baddeleyite (zirconium(IV) oxide), Ir at the Zr position (IrZr), charge +3, spin 2, about C1 symmetry, nucleus: O with 3 Zr at 2.17 to 2.24 Å, 2.92 Å from the atom with the most spin | PBEsol on HSE06 geometries (remark: not a gapped ground state in this method) | Fermi contact hyperfine coupling a_iso of ¹⁷O -5.71 MHz | uniaxial hyperfine constant b of the oxygen-17 nucleus (A∥ = a + 2b) -21.8 MHz | electric quadrupole interaction constant eQV_zz/h of O-17 -8.31 MHz | integrated spin magnetization in the atom's Voronoi volume 0.585 electrons
low quartz (silicon(IV) oxide), Hf-Na pair (Hf_Si–Naᵢ), total spin moment of 1 μB in the 0 charge state and 0 μB in the -1 charge state | DFT-r2SCAN (remark: one charge is never the lowest (negative U); one vibration describes it poorly; from an extrapolated curve; such barriers missed their lab check, and real ones can be far lower) | classical electron capture barrier at charge 0 from the configuration coordinate diagram 0.94 eV | Marcus barrier for conduction-band electron capture by the 0 charge state 0.13 eV | Marcus barrier for hole capture in charge state -1 0.44 eV
aqueous-phase oxidation of the silicon–hydrogen bond in SiH(OH)₂-H by peroxyacetic acid, 3 additional explicit water molecules, 1 M etchant, stepwise oxidation | PBE0-D3(BJ)/SMD//B3LYP-D4 (remark: this method missed its lab check; the change with temperature is unreliable) | common logarithm of the transition-state theory (TST) rate per bond per second in 1 molar etchant at 80 °C -0.3
amorphous Ga-Zn oxide (Ga:Zn = 1:1), Ga atom (bonded to 5 O; 3.86 Å from the defect) at an O vacancy (charge 0; the missing O was bonded to 1 Ga and 3 Zn; nearest metals Zn at 1.4 Å, Zn at 1.8 Å, Zn at 2.1 Å, Ga at 2.2 Å and Ga at 3.5 Å) | HSE06 on r2SCAN geometries (remark: such values missed their lab check; a learned potential made the glass) | C_Q(⁷¹Ga) -22.7 MHz
β-Si₃N₄(0001) with a mixed termination of 6.0 NH and 6.0 F per nm², etch step (*N)2(*NH)SiF + HCl(g) → (*N)(*NH)SiClF + *NH (HCl breaking the Si-N back bond (to *N)), lateral cell size: 1.50 nm² | RPBE//r2SCAN+rVV10 (remark: not checked against measurements) | E_ads of the reactant (negative if bound) 0.09 eV | reaction energy from separated reactants to product 2.13 eV | reaction energy from separated reactants to product at the most favorable site found 0.96 eV
hydroxylated α-Al2O3(1-102), with 4.1 terminal OH and 4.1 bridging OH per nm², Cl atom (bonded to Al of the surface; accepting 2 H bonds from O) of reacted SiCl4 (split into Cl3Si (on O) and Cl (on Al)), coverage 0.82 per nm² | r2SCAN ΔSCF on r2SCAN+rVV10 geometries (remark: its lab check passed, but had no case like this; other products may be lower) | Cl 2p3/2 core-level binding energy (CLBE, from the surface's pre-adsorption vacuum level, aligned to one measured peak) 203.94 eV
reaction Hf(CH3)Cp2* → HfCp2* + CH3* on Hf/N-terminated HfN(100) | r2SCAN+rVV10//rev-vdW-DF2 (remark: this method puts whole depositions too far uphill) | ΔE_r (each adsorbed species calculated separately) -0.29 eV
non-crystalline In–Ga–Zn oxide with [In]:[Ga]:[Zn] = 2:1:2, O atom (bonded to 1 In and 2 Zn at 1.92 to 2.05 Å), melt-quench model no. 7, without defects | r2SCAN with semicore states (remark: such values missed their lab check; a learned potential made the glass) | ¹⁷O C_Q 5.07 MHz
the reaction Ru(cod)(CO)3* → Ru(cyclo[CCH2CH2CHCHCH2CH2CH])(CO)3* + H* on Ru(0001) precovered with 7.5 O per nm², 1.59 nm² cell, cod: 1,5-cyclooctadiene | r2SCAN+rVV10//rev-vdW-DF2 (remark: the same calculation in rev-vdW-DF2 missed its lab check on clean surfaces' barriers; a ligand is bound by another atom than usual) | energy barrier for the surface reaction from the adsorbed initial state 0.66 eV
Mo in Im-3m, cleavage through a sheet of Se on Mo sites in the (100) plane, 2.52 Se per nm² or 1 per 4 primitive cells of the plane, neutral cell, cut between atomic planes 1.58 Å apart | DFT-r2SCAN (remark: not checked against measurements; r2SCAN probably overstates the clean faces' magnetism) | relaxed work of separation W_sep (both surfaces combined) 5.50 J/m^2
atomic H on CN-precovered Ir(111) (6.2 CN/nm²), periodic surface cell of 1.61 square nanometres | rev-vdW-DF2 (remark: the search may have missed a lower arrangement of the layer) | net atoms-in-molecules (AIM) charge of the adsorbate -0.01 e | adsorbate-induced work function change 0.29 eV | highest-frequency harmonic mode of the adsorbate 2129 cm⁻¹
bare tetragonal SrTiO3(001), TiO2-ended, ordered monolayer of the sulfonic acid C6H6O3S (R-SO3H → RSO3* + H*, R = phenyl, H* on a surface anion), 4.95 molecules/nm², 3 per cell | BEEF-vdW on rev-vdW-DF2 geometries (remark: this kind of calculation missed its lab check; such changes were mostly too negative) | coating-induced work function change Δφ from the vacuum level shift under flat-band conditions -0.82 eV
reaction SiH₂Cl₂* → SiH₂Cl* + Cl* on Si-terminated MnP-type RhSi(011) (axes b < a < c) precovered with 10.1 F per nm², periodic surface cell of 1.58 square nanometres | rev-vdW-DF2 (remark: this method missed its lab check on clean surfaces' barriers; the layer has a lower arrangement that the search missed; the surface itself rearranges; counts from the reactant's rearranged layer; the top may be too high, as its layer is in a higher form than the reactant's; may include a further rebuilding of the surface; any barrier to entering the layer is left out; only an estimate, as no saddle converged) | E_TS relative to the gas-phase reactant 0.02 eV
w-aluminium nitride, Si-Zn pair (SiAl–ZnAl), charge +1, spin 1/2, about C1 symmetry, nucleus: Zn with 4 N at 1.95 to 2.22 Å, part of the defect, 2.22 Å from the atom with the most spin | PBEsol on HSE06 geometries (remark: the isotropic part lacks core polarization) | isotropic part of the zinc-67 hyperfine coupling -16.3 MHz | ⁶⁷Zn anisotropic hyperfine constant b (A∥ = a + 2b) 8.05 MHz
H loss from SiHCl₃* to give SiCl₃* and H* on the Si-terminated (101̄2) facet of TaSi₂ already carrying 7.9 Br adatoms per nm², periodic surface cell of 1.53 square nanometres | harmonic transition-state theory on r2SCAN+rVV10//rev-vdW-DF2 (remark: the same calculation in rev-vdW-DF2 missed its lab check on clean surfaces' barriers; the layer has a lower arrangement that the search missed; the barrier may be too high, as the path starts above the reactants' lowest state; the surface itself rearranges; the layer rearranges into a higher form than its reference, and a lower one may exist; may include a further rebuilding of the surface; may be too fast, as any rise to the separated fragments isn't counted) | log10 of the reactive sticking coefficient at 300 °C, neglecting site blocking by the layer -22.4
non-crystalline In–Ga–Zn oxide with [In]:[Ga]:[Zn] = 1:4:1, Ga atom (neighbours O at 1.81, 1.84 and 1.91 Å; H at 1.56 Å; nearest metal In at 3.19 Å; 1.56 Å from the defect) at an O vacancy holding two H (charge 0; as two H on metals; the missing O was bonded to 3 Ga; nearest metals Ga at 2.1 Å, Ga at 2.3 Å, Ga at 2.9 Å, Zn at 3.0 Å and Ga at 3.2 Å) | HSE06 on r2SCAN geometries (remark: such values missed their lab check; a learned potential made the glass; includes a lasting rearrangement of the glass) | C_Q(⁷¹Ga) 23.8 MHz | η_Q 0.80